First-principles data

TiFeSi2 (100) in Pbam, #55; r2SCAN; work function 4.04 eV
KLi2TaSi4O12 in C2, #5; HSE06; calculated band gap 6.44 eV
Ba7Fe8CrAs16O44 in Pm; r2SCAN+U; volume 16.1 Å³/atom
Na2SrBr4 in P4122; a learned potential, on a structure that the potential relaxed and DFT didn't; volume by a learned potential, on a structure that it relaxed and DFT didn't 33.42 Å³ per atom; formation energy by a learned potential, on a structure that it relaxed and DFT didn't -2.057 eV per atom; energy above rivals by a learned potential, on a structure that it relaxed and DFT didn't 44 meV per atom
YZn8Co15S32 in R-3m, #166; r2SCAN; net magnetic moment 0.00 μB/atom
Pt2SbTe3 in P-3m1, #164; r2SCAN; calculated band gap 0.00 eV
Mg4CdTe5 in I-4m2, (001) surface, against: water; r2SCAN+rVV10; semilocal ionisation energy 5.75 eV; semilocal electron affinity 3.06 eV
ThCo in Pm-3m, #221; r2SCAN; shear modulus 31 GPa; Young's modulus 83 GPa